Within r2SCAN with semicore states, an O atom (bonded to 4 In at 2.11 to 2.25 Å) in amorphous In-Ga-O with In:Ga = 2:1 (defect-free quenched configuration #5) (remark: such values missed their lab check; a learned potential made the glass) is found to have a C_Q(¹⁷O) of -2.29 MHz.
Within PBEsol on HSE06 geometries, C on Si's site next to O on C's site in 4H-SiC (P63mc) (4H polytype, charge +1, spin 1/2, on the hexagonal site of C and the quasi-cubic site of Si, about Cs symmetry) is found to have a total spin population on the C atoms of 0.68 electrons, a total spin population on the O atoms of 0.02 electrons and a total spin population on the Si atoms of 0.30 electrons.
the reaction MoO2Br2* → MoO2Br* + Br* on Mo(321) precovered with 10.8 O per nm² (1.11 nm² cell) was studied in optB88-vdW//rev-vdW-DF2 (remark: the same calculation in rev-vdW-DF2 missed its lab check on clean surfaces' barriers; the layer rearranges into a higher form than its reference, and a lower one may exist), where its forward activation barrier from the adsorbed reactant equals 0.49 eV and its ETS − E(gas-phase reactant) equals -2.89 eV.
Within r2SCAN ΔSCF on r2SCAN+rVV10 geometries, a C atom (bonded to 3 H and Ga; C-Ga 1.98 Å) of intact adsorbed GaMe3 on hydroxylated monoclinic ZrO2(-111), with 4.5 bridging OH per nm² (coverage 0.75 per nm²) (remark: not checked against measurements; a bond of the surface opens) is found to have a C 1s core-level shift relative to C bonded to 3 H and Ga in gas-phase GaMe3 of -1.72 eV, an initial-state term of the C 1s core-level shift versus C with 3 H and Ga neighbours in GaMe3 vapour of -0.81 eV and a ΔBE_final(C 1s) vs. gas-phase GaMe3, C with 3 H and Ga neighbours of -0.91 eV.
The band of the rock of CH3 bonded to Si (mixed with the motion of the slab's own bonds; 4 modes per cell) at the reacting site before the step O-H* + SiMe3(NMe2) → O-SiMe3* + HNMe2 on α-cristobalite SiO2(101) with OSi(CH3)3 and OH surface densities of 2.4 and 2.4 nm⁻², respectively (cell covering 1.6 square nanometres) was studied in r2SCAN+rVV10 (remark: such values missed their lab check in r2SCAN+rVV10; one of several forms of this termination; less sure, as it couples to atoms that were held), where its harmonic vibrational frequency of the band's lowest mode equals 784 cm⁻¹ and its harmonic wavenumber of the highest mode in the band equals 801 cm⁻¹.
Mg at the Ir(111)/β-Si3N4(0001) coincidence interface (one solute per 1.60 nm² of interface, lattice-matched at 25:3 surface cells with a 30° twist, mismatch strain of 3.2% and 3.2% taken up by Si3N4) was studied in r²SCAN (remark: this method missed its lab check; an idealized interface, with no sites tried inside the Si3N4; the fracture surfaces are metastable; includes a transfer of charge that parted faces wouldn't have), where its solute-induced change in the work of separation per solute atom in the Rice-Wang model, solute on the Si3N4 side after fracture (negative = embrittling) equals 0.68 eV and its change in interfacial work of separation ΔW_sep per area, solute on the Si3N4 side after fracture equals 0.07 J/m2.
Within HSE, N interstitial in a TiN(001)/amorphous Ta2O5/TiN(001) stack containing 5.2 additional O per nm² (distance to the outermost electrode plane 0.8 Å, interface 1, sheet density 8.6×10¹³ cm⁻²) (remark: one site in one model; not checked against measurements) is found to have an E^f at EF of the metal electrode, vs. N2 molecules of 2.06 eV.
A C atom (bonded to 3 H and C; one of 4 alike) of intact adsorbed Hf(NEtMe)4 on pristine Cu(111) (adsorption density 0.67 nm⁻²) was studied in r2SCAN on r2SCAN+rVV10 geometries (remark: the hole is probably overscreened in this small cell; a charge-transfer final state, so the main line may lie higher), where its Bader charge of C with the core hole (hole charge included) equals -1.13 e and its adsorbate Bader electron gain in the core-hole state (overstates charge transfer) equals 0.61.